Calculated properties

hexafluorobutadiene adsorbed on bare cubic TaN(100), distorted (coverage 0.65 × 10¹⁴ cm⁻², molecular state) was studied in rev-vdW-DF2 (remark: the thin slab distorts; the surface is metastable, as it has a lower form; at best metastable, as a reacted form is lower in r2SCAN+rVV10), where its closest bonding distance of adsorbate C to surface Ta equals 2.28 angstrom.